First-principles data

## Cs4RbBr5 (cesium rubidium bromide) [Immm]
r²SCAN+rVV10 results
mean Bader charge (Cs): 0.83 e
mean Bader charge (Rb): 0.85 e
mean Bader charge (Br): -0.84 e

## Sr2Au7Sn intermetallic [P-4m2]
DFT-r2SCAN results
mean Bader charge (Sr): 1.49 e
mean Bader charge (Au): -0.51 e
mean Bader charge (Sn): 0.59 e

## Ba5PtAu2O (barium platinum gold oxide) [Cmc21]
DFT-r2SCAN results
mean Bader charge (Ba): 1.20 e
mean Bader charge (Pt): -1.67 e
mean Bader charge (Au): -1.45 e
mean Bader charge (O): -1.45 e

## Mn2CoGe (manganese cobalt germanide) [P4/mmm]
DFT-r2SCAN results
mean Bader charge (Mn): 0.49 e
mean Bader charge (Co): -0.26 e
mean Bader charge (Ge): -0.72 e

## VCuZn intermetallic [I4mm]
DFT-r2SCAN results
mean Bader charge (V): 0.71 e
mean Bader charge (Cu): -0.47 e
mean Bader charge (Zn): -0.23 e

## Y6Zn2Bi intermetallic [Immm]
DFT-r2SCAN results
mean Bader charge (Y): 1.08 e
mean Bader charge (Zn): -2.17 e
mean Bader charge (Bi): -2.12 e

## BaSrNiF6 [P-31c]
r²SCAN+U results
mean Bader charge (Ba): 1.75 e
mean Bader charge (Sr): 1.71 e
mean Bader charge (Ni): 1.48 e
mean Bader charge (F): -0.82 e

## Hf2ZrV9 intermetallic [R-3m]
DFT-r2SCAN results
mean Bader charge (Hf): 1.02 e
mean Bader charge (Zr): 1.43 e
mean Bader charge (V): -0.39 e

## TiRh2Al8 intermetallic [Immm]
DFT-r2SCAN results
mean Bader charge (Ti): 0.79 e
mean Bader charge (Rh): -3.94 e
mean Bader charge (Al): 0.89 e

## Sr2PdCu3Sb4 (strontium palladium copper antimonide) [P-4m2]
DFT-r2SCAN results
mean Bader charge (Sr): 1.42 e
mean Bader charge (Pd): -0.62 e
mean Bader charge (Cu): -0.15 e
mean Bader charge (Sb): -0.44 e

## Ta2Nb4Si3C3 [C2/c]
DFT-r2SCAN results
mean Bader charge (Ta): 1.47 e
mean Bader charge (Nb): 1.35 e
mean Bader charge (Si): -0.91 e
mean Bader charge (C): -1.87 e

## Ac3Ni2MnO9 (actinium nickel manganese oxide) [P-3m1]
r²SCAN+U results
mean Bader charge (Ni): 1.40 e
mean Bader charge (Mn): 1.95 e
mean Bader charge (Ac): 2.29 e
mean Bader charge (O): -1.29 e

## V12MnAl3 [Pmmm]
DFT-r2SCAN results
mean Bader charge (V): 0.20 e
mean Bader charge (Mn): -1.08 e
mean Bader charge (Al): -0.43 e

## Sc3NiPd2 intermetallic [P4/mmm]
DFT-r2SCAN results
mean Bader charge (Sc): 1.56 e
mean Bader charge (Ni): -1.54 e
mean Bader charge (Pd): -1.56 e

## TaCu4Zn5 [P4/mmm]
DFT-r2SCAN results
mean Bader charge (Ta): 0.55 e
mean Bader charge (Cu): -0.18 e
mean Bader charge (Zn): 0.03 e

## Ba6PtAs2 (barium platinum arsenide) [C2/m]
r²SCAN+rVV10 results
mean Bader charge (Ba): 0.92 e
mean Bader charge (Pt): -1.78 e
mean Bader charge (As): -1.88 e

## FrTl4Cl5 (francium thallium chloride) [Immm]
r²SCAN+rVV10 results
mean Bader charge (Fr): 0.86 e
mean Bader charge (Tl): 0.73 e
mean Bader charge (Cl): -0.76 e

## Ca4In2Ga intermetallic [R-3m]
DFT-r2SCAN results
mean Bader charge (Ca): 1.29 e
mean Bader charge (In): -2.04 e
mean Bader charge (Ga): -1.10 e

## Rh2CoGa [P4/mmm]
DFT-r2SCAN results
mean Bader charge (Rh): -0.56 e
mean Bader charge (Co): 0.49 e
mean Bader charge (Ga): 0.62 e

## samarium selenite [P-1]
DFT-r2SCAN results
mean Bader charge (Sm): 2.32 e
mean Bader charge (Se): 2.07 e
mean Bader charge (O): -1.20 e

## La5PdAg4 intermetallic [P4/mmm]
DFT-r2SCAN results
mean Bader charge (La): 1.33 e
mean Bader charge (Pd): -1.51 e
mean Bader charge (Ag): -1.29 e

## WMoBe4 intermetallic [P-3m1]
DFT-r2SCAN results
mean Bader charge (W): -1.74 e
mean Bader charge (Mo): -0.52 e
mean Bader charge (Be): 0.56 e

## Y2Pd3GaAl4 intermetallic [P-4m2]
DFT-r2SCAN results
mean Bader charge (Y): 1.74 e
mean Bader charge (Pd): -2.64 e
mean Bader charge (Ga): -1.15 e
mean Bader charge (Al): 1.40 e

## Cs2MgU3O12 (cesium magnesium uranium oxide) [R-3m]
DFT-r2SCAN results
mean Bader charge (Cs): 0.92 e
mean Bader charge (Mg): 1.78 e
mean Bader charge (U): 3.03 e
mean Bader charge (O): -1.06 e